| Crystal | Space group | Theory | Remark | Result |
|---|---|---|---|---|
| BaPt<sub>6</sub>P<sub>2</sub> | Pa-3 | r²SCAN | - | intermediate-to-maximum principal plasma frequency ratio 1; planar-surface α<sub>s</sub> 45 %; visible light transmission (VLT) at 10 nm film thickness 27 %; −ε′/ε″ (532 nm) 0.00; reflectance at 532 nm 48 %; polarization contrast in reflectance at 532 nm 0 points |
| AuCu3-type ThSn<sub>3</sub> | - | r²SCAN+rVV10 | - | intermediate-to-maximum principal plasma frequency ratio 1; planar-surface α<sub>s</sub> 27 %; visible light transmission (VLT) at 10 nm film thickness 17 %; −ε′/ε″ (633 nm) 0.25; reflectance at 633 nm 64 %; polarization contrast in reflectance at 633 nm 0 points |
| Sc5Pt2Sb | I4/mcm | r²SCAN | - | intermediate-to-maximum principal plasma frequency ratio 0.71; planar-surface α<sub>s</sub> 47 %; visible light transmission (VLT) at 10 nm film thickness 41 %; −ε′/ε″ (633 nm) 0.24; reflectance at 633 nm 52 %; polarization contrast in reflectance at 633 nm 7 points |
| Cu2SnTe3 | Imm2 | r²SCAN | only rough, in a semimetal | intermediate-to-maximum principal plasma frequency ratio 0.78 |
| Hf<sub>8</sub>C<sub>3</sub>N<sub>2</sub> | C2/m | r²SCAN | - | intermediate-to-maximum principal plasma frequency ratio 0.86; planar-surface α<sub>s</sub> 48 %; visible light transmission (VLT) at 200 nm film thickness 0.00 %; −ε′/ε″ (555 nm) 0.00; reflectance at 555 nm 49 %; polarization contrast in reflectance at 555 nm 2 points |
| Sc3Mg2Zr | P4/mmm | r²SCAN+rVV10 | - | intermediate-to-maximum principal plasma frequency ratio 1; planar-surface α<sub>s</sub> 39 %; visible light transmission (VLT) at 10 nm film thickness 31 %; −ε′/ε″ (633 nm) 0.35; reflectance at 633 nm 58 %; polarization contrast in reflectance at 633 nm 4 points |
| Ag<sub>2</sub>AuIn | I4/mmm | r²SCAN | - | intermediate-to-maximum principal plasma frequency ratio 1; planar-surface α<sub>s</sub> 17 %; visible light transmission (VLT) at 10 nm film thickness 26 %; −ε′/ε″ (350 nm) 0.78; reflectance at 350 nm 53 %; polarization contrast in reflectance at 350 nm 24 points |
| Heusler ScNi<sub>2</sub>Al | - | r²SCAN+rVV10 | - | intermediate-to-maximum principal plasma frequency ratio 1; planar-surface α<sub>s</sub> 41 %; visible light transmission (VLT) at 10 nm film thickness 38 %; −ε′/ε″ (633 nm) 0.00; reflectance at 633 nm 39 %; polarization contrast in reflectance at 633 nm 0 points |
| Sc<sub>3</sub>SbSe<sub>2</sub> | P-3m1 | r²SCAN | - | intermediate-to-maximum principal plasma frequency ratio 1; planar-surface α<sub>s</sub> 53 %; visible light transmission (VLT) at 10 nm film thickness 51 %; −ε′/ε″ (633 nm) 0.00; reflectance at 633 nm 37 %; polarization contrast in reflectance at 633 nm 4 points |
| Sc<sub>2</sub>Ni<sub>6</sub>C | P4/mmm | r²SCAN | - | intermediate-to-maximum principal plasma frequency ratio 1; planar-surface α<sub>s</sub> 44 %; visible light transmission (VLT) at 10 nm film thickness 24 %; −ε′/ε″ (633 nm) 0.21; reflectance at 633 nm 59 %; polarization contrast in reflectance at 633 nm 18 points |
| orthorhombic NdFe2Al | Pmma | r²SCAN+rVV10 | - | intermediate-to-maximum principal plasma frequency ratio 0.98; planar-surface α<sub>s</sub> 42 %; visible light transmission (VLT) at 10 nm film thickness 24 %; −ε′/ε″ (1550 nm) 0.15; reflectance at 1550 nm 70 %; polarization contrast in reflectance at 1550 nm 7 points |
| CaAu<sub>3</sub>Si | P4/nmm | r²SCAN | - | intermediate-to-maximum principal plasma frequency ratio 0.93; planar-surface α<sub>s</sub> 36 %; visible light transmission (VLT) at 10 nm film thickness 35 %; −ε′/ε″ (633 nm) 0.70; reflectance at 633 nm 63 %; polarization contrast in reflectance at 633 nm 17 points |
| LaPd<sub>2</sub>Te<sub>2</sub> | Pnma | r²SCAN | - | intermediate-to-maximum principal plasma frequency ratio 0.45; planar-surface α<sub>s</sub> 57 %; visible light transmission (VLT) at 10 nm film thickness 30 %; −ε′/ε″ (633 nm) 0.00; reflectance at 633 nm 41 %; polarization contrast in reflectance at 633 nm 15 points |
| Hf5Sn2 | Cmcm | r²SCAN | - | intermediate-to-maximum principal plasma frequency ratio 0.94; planar-surface α<sub>s</sub> 46 %; visible light transmission (VLT) at 10 nm film thickness 25 %; −ε′/ε″ (633 nm) 0.00; reflectance at 633 nm 52 %; polarization contrast in reflectance at 633 nm 13 points |
| TbFeB | P4/nmm | r²SCAN | - | intermediate-to-maximum principal plasma frequency ratio 0.90; planar-surface α<sub>s</sub> 47 %; visible light transmission (VLT) at 10 nm film thickness 33 %; −ε′/ε″ (633 nm) 0.00; reflectance at 633 nm 51 %; polarization contrast in reflectance at 633 nm 9 points |
| La3Pd2Sn3 | Cmcm | r²SCAN | - | intermediate-to-maximum principal plasma frequency ratio 0.82; planar-surface α<sub>s</sub> 51 %; visible light transmission (VLT) at 10 nm film thickness 28 %; −ε′/ε″ (800 nm) 0.00; reflectance at 800 nm 49 %; polarization contrast in reflectance at 800 nm 10 points |
| Zr2SeS2 | C2/m | r²SCAN | - | intermediate-to-maximum principal plasma frequency ratio 0.91; planar-surface α<sub>s</sub> 56 %; visible light transmission (VLT) at 200 nm film thickness 0.00 %; −ε′/ε″ (555 nm) 0.00; reflectance at 555 nm 24 %; polarization contrast in reflectance at 555 nm 10 points |
| Zr<sub>2</sub>Ni<sub>2</sub>Cu | Immm | r²SCAN | - | intermediate-to-maximum principal plasma frequency ratio 0.66; planar-surface α<sub>s</sub> 39 %; visible light transmission (VLT) at 200 nm film thickness 0.00 %; −ε′/ε″ (555 nm) 0.04; reflectance at 555 nm 55 %; polarization contrast in reflectance at 555 nm 9 points |
| D019 Ti<sub>3</sub>In | P6<sub>3</sub>/mmc | r²SCAN | - | intermediate-to-maximum principal plasma frequency ratio 0.67; planar-surface α<sub>s</sub> 42 %; visible light transmission (VLT) at 10 nm film thickness 24 %; −ε′/ε″ (633 nm) 0.01; reflectance at 633 nm 54 %; polarization contrast in reflectance at 633 nm 2 points |
| ZrZn<sub>2</sub>Ge<sub>2</sub> | Cmcm | r²SCAN | - | intermediate-to-maximum principal plasma frequency ratio 0.99; planar-surface α<sub>s</sub> 39 %; visible light transmission (VLT) at 10 nm film thickness 13 %; −ε′/ε″ (633 nm) 0.00; reflectance at 633 nm 59 %; polarization contrast in reflectance at 633 nm 9 points |
| Li<sub>3</sub>YIn<sub>4</sub> | R-3m | r²SCAN+rVV10 | - | intermediate-to-maximum principal plasma frequency ratio 1; planar-surface α<sub>s</sub> 31 %; −ε′/ε″ (300 nm) 0.83 |
| TaNb2VTe8 | R3m | r²SCAN | - | intermediate-to-maximum principal plasma frequency ratio 1; planar-surface α<sub>s</sub> 64 %; visible light transmission (VLT) at 10 nm film thickness 40 %; −ε′/ε″ (633 nm) 0.00; reflectance at 633 nm 35 %; polarization contrast in reflectance at 633 nm 8 points |
| μ-Ta<sub>6</sub>Fe<sub>7</sub> | - | r²SCAN+rVV10 | - | intermediate-to-maximum principal plasma frequency ratio 1; planar-surface α<sub>s</sub> 37 %; visible light transmission (VLT) at 10 nm film thickness 14 %; −ε′/ε″ (633 nm) 0.01; reflectance at 633 nm 62 %; polarization contrast in reflectance at 633 nm 2 points |
| In<sub>4</sub>BiSb<sub>3</sub> | P-43m | r²SCAN+rVV10 | only rough, in a semimetal | intermediate-to-maximum principal plasma frequency ratio 1 |